Computed values

[LAK on r2SCAN geometries] zinc-blende SiC (3C, F-43m) containing 7.6×10²⁰ Ga atoms/cm³ in place of 1.56% of the C atoms, periodically repeated neutral dopants, lattice constants fixed at the undoped r2SCAN values, no SOC (remark: not checked against measurements): computed mean energy of the minority-spin Ga p level in the gap (above the valence band edge) = 1.26 eV, computed bottom of the minority-spin Ga p level in the gap (above the valence band edge) = 0.92 eV, computed top of the minority-spin Ga p level in the gap (above the valence band edge) = 1.51 eV, filling of the minority-spin Ga p level in the gap = 67 %, share on Ga of the minority-spin Ga p level in the gap = 30 %
[LAK on r2SCAN geometries] zinc-blende SiC (3C, F-43m) containing 4.5×10²⁰ Ga atoms/cm³ in place of 0.926% of the C atoms, periodically repeated neutral dopants, lattice constants fixed at the undoped r2SCAN values, no SOC (remark: not checked against measurements): computed mean energy of the minority-spin Ga p level in the gap (above the valence band edge) = 1.17 eV, computed bottom of the minority-spin Ga p level in the gap (above the valence band edge) = 1.13 eV, computed top of the minority-spin Ga p level in the gap (above the valence band edge) = 1.21 eV, filling of the minority-spin Ga p level in the gap = 67 %, share on Ga of the minority-spin Ga p level in the gap = 30 %
[r²SCAN] gallium-doped 4H-SiC (P6_3mc) containing 1.0×10²¹ cm⁻³ of substitutional Ga_C (2.08% of that sublattice), ordered neutral h-site dopants, 4 Si neighbors, undoped-host lattice (r2SCAN), site sym. 3m, w/o SOC (remark: not checked against measurements; another form is close in energy, and other methods may prefer it; the valence band edge is ill-defined): computed mean energy of the minority-spin Ga p level in the gap (above the valence band edge) = 0.94 eV, computed bottom of the minority-spin Ga p level in the gap (above the valence band edge) = 0.68 eV, computed top of the minority-spin Ga p level in the gap (above the valence band edge) = 1.14 eV, filling of the minority-spin Ga p level in the gap = 67 %, share on Ga of the minority-spin Ga p level in the gap = 30 %